{"formula": "Ag2HgSiS4(010) slab", "sg": "Pmn2_1", "case": "Ag2S2-terminated, with SiS beneath", "xc": "r²SCAN", "surface energy [J/m2]": 0.21}